RPBE on rescaled r2SCAN geometries gives a free-standing (112) slab, 1.13 nm thick, of tetragonal As1 Nb1 (I41md) (10 atomic layers, unlike faces with the top one Nb-terminated, with 3.2 H atoms/nm² adsorbed in an ordered layer on the top face, 300 K, current along [1-10]) (remark: not checked against measurements; functionals differ widely on its moments; a lower magnetic state may have been missed) a conductance per unit width in the ballistic limit (Fermi energy shifted by -0.2 eV) of 1.76 G₀/nm, a conductance per unit width in the ballistic limit (Fermi energy shifted by -0.1 eV) of 2.04 G₀/nm, a conductance per unit width in the ballistic limit (Fermi energy shifted by +0.1 eV) of 2.13 G₀/nm and a conductance per unit width in the ballistic limit (Fermi energy shifted by +0.2 eV) of 2.81 G₀/nm. PBEsol on rescaled r2SCAN geometries predicts that a free-standing (110) slab, 2.34 nm thick, of cubic Al2 Au1 (Fm-3m) (11 atomic layers, 300 K, current along [001]) (remark: not checked against measurements) has a conductance per unit width in the ballistic limit (Fermi energy shifted by -0.2 eV) of 19.5 G₀/nm, a conductance per unit width in the ballistic limit (Fermi energy shifted by -0.1 eV) of 19.2 G₀/nm, a conductance per unit width in the ballistic limit (Fermi energy shifted by +0.1 eV) of 16.7 G₀/nm and a conductance per unit width in the ballistic limit (Fermi energy shifted by +0.2 eV) of 17.2 G₀/nm. PBEsol on rescaled r2SCAN geometries gives a free-standing (001) slab, 1.11 nm thick, of tetragonal Al3 Hf1 (I4/mmm) (D022 structure, 5 atomic layers, both faces Al-terminated, 300 K, current along [010]) (remark: not checked against measurements) a width-normalized ballistic conductance of 6.64 G₀/nm, a ballistic electrical conductance divided by cross-section area of 0.466 ×10¹⁵ S/m², a ballistic G/A as a fraction of the bulk value of 0.894 and a ratio of electrical conductivity to that of the bulk for a common constant relaxation time of 0.700. PBEsol on rescaled r2SCAN geometries gives a free-standing (111) slab, 0.49 nm thick, of cubic Al1 Sc1 (Pm-3m) (5 atomic layers, both faces Al-terminated, 300 K, current along [1-21]) (remark: not checked against measurements; partly reconstructed from the ideal cut; functionals differ widely on its moments) a width-normalized ballistic conductance of 3.48 G₀/nm, a ballistic electrical conductance divided by cross-section area of 0.558 ×10¹⁵ S/m², a ballistic G/A as a fraction of the bulk value of 1.48 and a ratio of electrical conductivity to that of the bulk for a common constant relaxation time of 0.982. RPBE on rescaled r2SCAN geometries predicts that a free-standing (111) slab, 3.95 nm thick, of cubic Rh (Fm-3m) (18 atomic layers, 300 K, current along [1-21]) (remark: not checked against measurements; functionals differ widely on its moments) has a conductance per unit width in the ballistic limit (Fermi energy shifted by -0.2 eV) of 94.6 G₀/nm, a conductance per unit width in the ballistic limit (Fermi energy shifted by -0.1 eV) of 92.3 G₀/nm, a conductance per unit width in the ballistic limit (Fermi energy shifted by +0.1 eV) of 91.3 G₀/nm and a conductance per unit width in the ballistic limit (Fermi energy shifted by +0.2 eV) of 91.2 G₀/nm. r2SCAN gives a free-standing 1.11 nm thick (001) film of NiSi (Pnma) (16 atomic layers, both faces Si-terminated and cut 0.59 Å above the next Ni layer, with 5.9 N atoms/nm² adsorbed in an ordered layer on the top face, 300 K, current along [100]) (remark: not checked against measurements) a width-normalized ballistic conductance of 6.48 G₀/nm, a ballistic electrical conductance divided by cross-section area of 0.451 ×10¹⁵ S/m², a ballistic G/A as a fraction of the bulk value of 0.696, a ratio of electrical conductivity to that of the bulk for a common constant relaxation time of 0.393 and a fraction of the adsorbate-free film's ballistic conductance along the same lattice direction of 0.994. PBEsol + non-self-consistent spin-orbit coupling on rescaled r2SCAN geometries predicts that a free-standing 0.73 nm thick (100) film of PtAl (P213) (6 atomic layers, both faces Al/Pt-terminated and cut 0.92 Å above the next Al/Pt layer, with 4.2 O atoms/nm² adsorbed in an ordered layer on the top face, 300 K, current along the more conductive in-plane <100> axis) (remark: not checked against measurements) has a width-normalized ballistic conductance of 3.04 G₀/nm, a ballistic electrical conductance divided by cross-section area of 0.323 ×10¹⁵ S/m², a ballistic G/A as a fraction of the bulk value of 1.63, a ratio of electrical conductivity to that of the bulk for a common constant relaxation time of 1.06 and a fraction of the adsorbate-free film's ballistic conductance along the same lattice direction of 0.722. PBEsol on rescaled r2SCAN geometries predicts that a free-standing (001) slab, 0.45 nm thick, of orthorhombic Al1 Cu3 (Pmmn) (with the a axis shorter than b, 4 atomic layers, both faces Al/Cu-terminated and cut 0.77 Å above the next Cu layer, 300 K, current along [100]) (remark: not checked against measurements) has a conductance per unit width in the ballistic limit (Fermi energy shifted by -0.2 eV) of 6.41 G₀/nm, a conductance per unit width in the ballistic limit (Fermi energy shifted by -0.1 eV) of 6.86 G₀/nm, a conductance per unit width in the ballistic limit (Fermi energy shifted by +0.1 eV) of 7.07 G₀/nm and a conductance per unit width in the ballistic limit (Fermi energy shifted by +0.2 eV) of 7.19 G₀/nm. RPBE on rescaled r2SCAN geometries gives a free-standing 0.69 nm thick (100) film of Al2Sc (Fd-3m) (7 atomic layers, both faces Al-terminated, 300 K, current along the less conductive in-plane <110> axis) (remark: not checked against measurements; the relaxation wasn't fully converged; functionals differ widely on its moments) a conductance per unit width in the ballistic limit (Fermi energy shifted by -0.2 eV) of 4.10 G₀/nm, a conductance per unit width in the ballistic limit (Fermi energy shifted by -0.1 eV) of 3.79 G₀/nm, a conductance per unit width in the ballistic limit (Fermi energy shifted by +0.1 eV) of 3.23 G₀/nm and a conductance per unit width in the ballistic limit (Fermi energy shifted by +0.2 eV) of 3.00 G₀/nm. r2SCAN predicts that a free-standing 1.1 nm thick (100) film of TaN (Fm-3m) (5 atomic layers, 300 K, current along [011]) (remark: not checked against measurements) has a conductance per unit width in the ballistic limit (Fermi energy shifted by -0.2 eV) of 15.5 G₀/nm, a conductance per unit width in the ballistic limit (Fermi energy shifted by -0.1 eV) of 16.4 G₀/nm, a conductance per unit width in the ballistic limit (Fermi energy shifted by +0.1 eV) of 16.1 G₀/nm and a conductance per unit width in the ballistic limit (Fermi energy shifted by +0.2 eV) of 15.7 G₀/nm. PBEsol + non-self-consistent spin-orbit coupling on rescaled r2SCAN geometries predicts that a free-standing (01-12) slab, 1.48 nm thick, of trigonal Al3 Pt2 (P-3m1) (21 atomic layers, 300 K, current along [01-1-1]) (remark: not checked against measurements) has a width-normalized ballistic conductance of 4.46 G₀/nm, a ballistic electrical conductance divided by cross-section area of 0.234 ×10¹⁵ S/m², a ballistic G/A as a fraction of the bulk value of 0.548 and a ratio of electrical conductivity to that of the bulk for a common constant relaxation time of 0.224. PBEsol on rescaled r2SCAN geometries predicts that a free-standing (11-20) slab, 0.65 nm thick, of hexagonal Mo1 P1 (P-6m2) (4 atomic layers, with 5.6 F atoms/nm² adsorbed in an ordered layer on the top face, 300 K, current along [1-100]) (remark: not checked against measurements) has a conductance per unit width in the ballistic limit (Fermi energy shifted by -0.2 eV) of 2.40 G₀/nm, a conductance per unit width in the ballistic limit (Fermi energy shifted by -0.1 eV) of 2.09 G₀/nm, a conductance per unit width in the ballistic limit (Fermi energy shifted by +0.1 eV) of 0.977 G₀/nm and a conductance per unit width in the ballistic limit (Fermi energy shifted by +0.2 eV) of 2.27 G₀/nm.